chalcopyrite ZnSiAs2, carriers: holes by HSE06 with spin-orbit coupling where it matters, averaged at 300 K, over all directions => average effective mass of holes with the HSE06 hybrid functional 0.36 m_e
HgZnBe2Te4 [Pc] by HSE06 with spin-orbit coupling where it matters, averaged at 300 K, over all directions => average effective mass of holes with the HSE06 hybrid functional 0.41 m_e